Calculated properties

crystal	case	theory	remark	result
Si(111), with one H on each top Si atom	etch step (*Si)3Si(OCH3) + HF(g) → (*Si)2SiF(OCH3) + *SiH (HF breaking the Si-Si back bond), 1.15 nm² cell	HSE06-D3(BJ)//r²SCAN+rVV10 with a ωB97M-V cluster correction	not checked against measurements	E_ads of the reactant (negative if bound) -0.40 eV; ΔE_rxn from isolated reactants to product -0.57 eV
Si0.5Ge0.5 (001) 2x1, clean, fully strained to Si, in-plane strain −2.0%	reaction Si2H6(g) → Si2H5* + H* (dissociative adsorption; Si2H5 goes to the Ge atom and H to the Si atom) at the two atoms of one dimer (bare Si and bare Ge), 2.36 nm² supercell	rev-vdW-DF2//r²SCAN+rVV10	not checked against measurements; one random arrangement of the alloy	reactant adsorption energy (negative if bound) -0.56 eV; energy of reaction, from isolated reactants to product -1.81 eV
Ge(110) capped by a monolayer of H, one on each topmost Ge	etch step (*Ge)(*GeH)2Ge• + HCl(g) → (*Ge)(*GeH)2GeCl + H(g) (the dangling bond taking Cl from HCl), 1.36 nm² supercell	r²SCAN+rVV10	not checked against measurements	reactant adsorption energy before reaction (negative means binding) -0.22 eV; energy change of reaction, separated reactants to products after desorption 0.76 eV
α-cristobalite SiO2(101) with 4.9 F per nm²	ligand transfer F* + Zn(acac)2 → acac* + ZnF(acac), which hands acac to a top Si atom (originally bonded to 3 O and 1 F), 1.63 nm² cell	r²SCAN+rVV10	not checked against measurements	reactant adsorption energy before reaction (negative means binding) -0.60 eV; energy change of reaction, separated reactants to products after desorption 1.02 eV
MgF2(110)	ligand transfer F* + Ga(CH3)3 → CH3* + GaF(CH3)2, which hands CH3 to a top Mg atom (originally bonded to 5 F), 1.58 nm² supercell	RPBE//r²SCAN+rVV10	not checked against measurements	reactant adsorption energy before reaction (negative means binding) 0.20 eV
hydroxylated wurtzite ZnO(10-10), with 3.0 terminal OH, 3.0 bridging OH and 3.0 H2O per nm²	reaction O-H* + Ta(NMe2)5 → O-Ta(NMe2)4* + HNMe2 (first ligand exchange), 1.34 nm² cell	rev-vdW-DF2//r²SCAN+rVV10	not checked against measurements	reactant adsorption energy (negative if bound) -0.68 eV; energy change on going from the separated reactants to the separated products -0.20 eV; reaction energy at the most stable site found, from separated reactants to separated products -1.28 eV; reaction energy to the adsorbed product state, referenced to the separated reactants, before desorption -0.95 eV; ΔE_des of the gaseous product 0.75 eV
hydroxylated rutile SnO2(110), with 4.7 terminal OH and 4.7 bridging OH per nm²	reaction O-SnI3* + H2O → O-SnI2(OH)* + HI (co-reactant's ligand exchange; following O-H* + SnI4 → O-SnI3* + HI; the grafted Sn is bonded to one O and one OH of the surface), 1.29 nm² cell	RPBE//r²SCAN+rVV10	not checked against measurements; sensitive to the slab's thickness	E_ads before reaction (negative = bound) -0.14 eV; final-state energy with the by-product desorbed, referenced to the isolated reactants 0.69 eV; reaction energy from separated reactants to separated products at the most favorable site found 0.52 eV; ΔE_rxn from separated reactants to products still adsorbed on the surface 0.77 eV; energy required to desorb the gaseous product -0.08 eV
4H-SiC(000-1) with a monolayer of H (one on each outermost C atom)	etch step (*Si)3CH + NF2(g) → (*Si)3C• + NHF2(g) (NF2• taking H), cell area 0.98 nm²	HSE06-D3(BJ)//r²SCAN+rVV10 with a CCSD(T) cluster correction	not checked against measurements; its electronic state is in doubt; on the hexagonally stacked one of this polytype's two terraces	E_ads of the reactant (negative if bound) -0.12 eV